Calculated properties

r2SCAN gives ZrCo$_{2}$Sb$_{2}$ (space group P-3m1, No. 164) (P = 3 GPa) a N(E) within ~0.2 eV of E$_{F}$ of 0.684 states/eV per atom.
optB88-vdW predicts that Sb3S4 (space group R-3m) has a N(E) within ~0.2 eV of E$_{F}$ of 0.393 states/eV per atom.
HISS predicts that FePd$_{2}$PtNi$_{4}$ (space group Pmmm, No. 47) (using the FeCo$_{2}$PtNi$_{4}$ cell parameters) has a N(E) within ~0.2 eV of E$_{F}$ of 0.306 states/eV per atom, a spin polarisation near the Fermi level of -26.55 % and a maximum site-projected spin moment of 3.603 μB.
LDA gives PdPbI$_{6}$ (space group R-3m, No. 166) (remark: doubtful: the average over energy may be far from the value at the Fermi level itself, and can even change the other way) a N(E) within ~0.2 eV of E$_{F}$ of 0.560 states/eV per atom.
PBEsol predicts that SnGe4C (space group Cm) (-0.5% uniaxial strain along [001]) has a N(E) within ~0.2 eV of E$_{F}$ of 0.097 states/eV per atom, an E$_{strained}$ − E$_{unstrained}$ of 0.153 meV per atom and a longitudinal stress in uniaxial tension (+) or compression (−) of -0.469 GPa.
PBEsol predicts that ZrAu$_{6}$Al (space group P4/mmm, No. 123) has a N(E) within ~0.2 eV of E$_{F}$ of 0.575 states/eV per atom.
HSE06 gives Pd2Si (space group Fm-3m) a N(E) within ~0.2 eV of E$_{F}$ of 0.477 states/eV per atom and a mean magnitude of the group velocity on the Fermi surface of 7.222 10⁵ m/s.
HSE12s gives GeSc$_{2}$Se$_{2}$Te$_{2}$ (space group R-3m, No. 166) a N(E) within ~0.2 eV of E$_{F}$ of 0.500 states/eV per atom.
PBEsol gives Ba2FeTaO6 (space group P4/mmm) (-1.6% biaxial strain in the (001) plane) (remark: not the ground state) a N(E) within ~0.2 eV of E$_{F}$ of 0.221 states/eV per atom, a spin polarisation near the Fermi level of -51.45 %, a maximum site-projected spin moment of 3.196 μB, an E$_{strained}$ − E$_{unstrained}$ of 7.562 meV per atom and a mean in-plane stress σ$_{∥}$ (positive = tensile) of -5.587 GPa.
r2SCAN predicts that MoCu$_{3}$ (space group Fm-3m, No. 225) (using the TiCu$_{3}$ cell parameters) has a N(E) within ~0.2 eV of E$_{F}$ of 0.716 states/eV per atom and a mean magnitude of the group velocity on the Fermi surface of 2.831 10⁵ m/s.
r2SCAN predicts that Sc4Co2NiZn (space group R-3m) has a N(E) within ~0.2 eV of E$_{F}$ of 0.661 states/eV per atom, a G$_{H}$ of 49.88 GPa, an E$_{VRH}$ of 130.4 GPa, a C11 of 178.9 GPa, a C12 of 82.28 GPa and a C13 of 76.52 GPa.
HSE06 gives CoNiAuAgSn$_{4}$ (space group Cm, No. 8) a N(E) within ~0.2 eV of E$_{F}$ of 0.373 states/eV per atom.
PBEsol gives CaYSe$_{2}$ (space group R-3m, No. 166) a N(E) within ~0.2 eV of E$_{F}$ of 0.360 states/eV per atom and a mean magnitude of the group velocity on the Fermi surface of 6.449 10⁵ m/s.
r2SCAN gives CoNiAl (space group P3m1) a N(E) within ~0.2 eV of E$_{F}$ of 0.805 states/eV per atom, a spin polarisation near the Fermi level of -55.30 % and a maximum site-projected spin moment of 2.048 μB.
MS0 gives Zr$_{3}$AlN (space group Cmcm, No. 63) (uniaxial [001] strain of +1.5%) a N(E) within ~0.2 eV of E$_{F}$ of 0.528 states/eV per atom.
optB88-vdW predicts that Sb$_{3}$AsSeS$_{2}$ (space group Cm, No. 8) (remark: doubtful) has a N(E) within ~0.2 eV of E$_{F}$ of 0.138 states/eV per atom.
HSEsol+SOC gives Hf3Se2Te4 (space group P-3m1) a N(E) within ~0.2 eV of E$_{F}$ of 0.189 states/eV per atom.
TASK predicts that AgCo$_{4}$ (space group I4/m, No. 87) (using the IrCo$_{4}$ cell parameters) has a N(E) within ~0.2 eV of E$_{F}$ of 0.725 states/eV per atom, a spin polarisation near the Fermi level of -70.40 % and a maximum site-projected spin moment of 1.848 μB.
PBEsol gives HfZr$_{4}$N$_{5}$ (space group I4/mmm, No. 139) ((110)-plane biaxial strain: +2.25%) a N(E) within ~0.2 eV of E$_{F}$ of 0.332 states/eV per atom, an E$_{strained}$ − E$_{unstrained}$ of 22.03 meV per atom and a mean in-plane stress σ$_{∥}$ (positive = tensile) of 12.97 GPa.
HSE06 gives SrPdPO$_{6}$ (space group P312, No. 149) (remark: doubtful: the average over energy may be far from the value at the Fermi level itself, and can even change the other way) a N(E) within ~0.2 eV of E$_{F}$ of 0.440 states/eV per atom.
PBEsol predicts that TaMoCo$_{5}$Cu (space group P4/mmm, No. 123) has a N(E) within ~0.2 eV of E$_{F}$ of 0.571 states/eV per atom, a spin polarisation near the Fermi level of -7.74 %, a G$_{H}$ of 135.6 GPa, an E$_{VRH}$ of 347.5 GPa, a C11 of 394.2 GPa and a C12 of 186.0 GPa.
PBEsol predicts that Ta$_{3}$Co$_{5}$ (space group Cmmm, No. 65) has a N(E) within ~0.2 eV of E$_{F}$ of 0.930 states/eV per atom.
r2SCAN gives Mg$_{4}$TaAg$_{5}$ (space group P4/mmm, No. 123) a N(E) within ~0.2 eV of E$_{F}$ of 0.396 states/eV per atom.
PBEsol predicts that AuAgPd$_{2}$In$_{2}$ (space group P3m1, No. 156) ((0001)-plane biaxial strain: +1%) has a N(E) within ~0.2 eV of E$_{F}$ of 0.386 states/eV per atom and a mean in-plane stress σ$_{∥}$ (positive = tensile) of 2.598 GPa.